DFT results

compound & case & method & remark & result \\
\hline
YAG (Al$_{5}$O$_{12}$Y$_{3}$) & Li atom occupying an Al lattice site, at the 24d position, 4 × O at ⟨d⟩ = 1.77 Å & DD-RSH-CAM & - & shortest Li–O separation, defect charge -1 1.85 Å; magnitude of the Li displacement from its lattice site for defect charge -1 0.23 Å; shortest Li–O separation, defect charge -2 1.94 Å; magnitude of the Li displacement from its lattice site for defect charge -2 0.00 Å \\
tetragonal perovskite BaO$_{3}$Ti & interstitial Li atom & DD-RSH-CAM & the perfect host is probably unstable at 0 K & shortest Li–O separation, defect charge +1 1.91 Å; shortest Li–O separation, defect charge 0 1.89 Å \\
α-quartz GeO$_{2}$ & Li atom occupying a Ge lattice site & r²SCAN & - & shortest Li–O separation, defect charge 0 1.88 Å; magnitude of the Li displacement from its lattice site for defect charge 0 1.29 Å; shortest Li–O separation, defect charge -1 1.85 Å; magnitude of the Li displacement from its lattice site for defect charge -1 1.03 Å; shortest Li–O separation, defect charge -2 1.82 Å; magnitude of the Li displacement from its lattice site for defect charge -2 0.45 Å \\
rhombohedral perovskite AlLaO$_{3}$ & interstitial Li atom & HSE & this charge state isn't settled & shortest Li–O separation, defect charge +1 1.86 Å \\